Calculated properties

Compound & Space group & Method & Result \\
\hline
tetragonal Bi2 N1 Ti4 & I4/mmm & DFT-r2SCAN & per-atom electron population of the occupied Ti(3d) states 2.9; titanium 3d band centre (filled states only, Fermi level at zero) -1.89 eV; per-atom electron population of the occupied Bi(6s) states 1.7; bismuth 6s band centre (filled states only, Fermi level at zero) -11.79 eV; per-atom electron population of the occupied Bi(6p) states 3.8; bismuth 6p band centre (filled states only, Fermi level at zero) -3.44 eV \\
monoclinic In6 Mg1 Zr5 & C2/m & DFT-r2SCAN & per-atom electron population of the occupied Zr(4d) states 3.2; zirconium 4d band centre (filled states only, Fermi level at zero) -1.61 eV; per-atom electron population of the occupied In(5s) states 1.1; indium 5s band centre (filled states only, Fermi level at zero) -6.11 eV; per-atom electron population of the occupied In(5p) states 2.3; indium 5p band centre (filled states only, Fermi level at zero) -2.84 eV \\
orthorhombic Ge1 I3 Tl1 & Pnma & r2SCAN+rVV10 & per-atom electron population of the occupied I(5p) states 5.2; centroid of the occupied I 5p PDOS (E$_{VBM}$ = 0) -1.97 eV \\
trigonal Br6 Ca1 K1 Sc1 & P$\bar{3}$1c & r2SCAN+rVV10 & per-atom electron population of the occupied K(3p) states 6.0; centroid of the occupied K 3p PDOS (E$_{VBM}$ = 0) -11.63 eV; per-atom electron population of the occupied Sc(3d) states 1.5; per-atom electron population of the occupied Br(4p) states 5.6; centroid of the occupied Br 4p PDOS (E$_{VBM}$ = 0) -1.13 eV \\
orthorhombic Ge1 O8 Y4 & Pnma & DFT-r2SCAN & per-atom electron population of the occupied O(2p) states 5.0; centroid of the occupied O 2p PDOS (E$_{VBM}$ = 0) -2.12 eV \\
orthorhombic N1 Ti4 V1 & Cmc2$_{1}$ & DFT-r2SCAN & per-atom electron population of the occupied Ti(3d) states 2.9; titanium 3d band centre (filled states only, Fermi level at zero) -1.52 eV; per-atom electron population of the occupied V(3d) states 3.9; vanadium 3d band centre (filled states only, Fermi level at zero) -1.33 eV; per-atom electron population of the occupied N(2p) states 4.2; nitrogen 2p band centre (filled states only, Fermi level at zero) -5.25 eV \\
tetragonal Ge1 Ru2 Y3 & P4/mmm & DFT-r2SCAN & per-atom electron population of the occupied Ge(4p) states 2.9; germanium 4p band centre (filled states only, Fermi level at zero) -2.48 eV \\
monoclinic Al3 C3 Cr4 Mo2 & C2/c & DFT-r2SCAN & per-atom electron population of the occupied C(2p) states 3.2; carbon 2p band centre (filled states only, Fermi level at zero) -5.27 eV \\